PBE0 run on α-quartz SiO₂, Si-site vacancy adjacent to an interstitial H atom (remark: v_Si–H_i(-3) may not be converged; the host may rearrange around v_Si(-2)) finished: binding energy (positive if they attract) (v_Si(-2) + H_i(-1) → v_Si–H_i(-3)) = 5.94 eV
r2SCAN run on baddeleyite-type HfO₂, Al substitutional on Hf adjacent to a Mg substitutional on Hf (remark: the host may rearrange around Al_Hf–Mg_Hf(-1)) finished: binding energy (positive if they attract) (Al_Hf(-1) + Mg_Hf(0) → Al_Hf–Mg_Hf(-1)) = 1.07 eV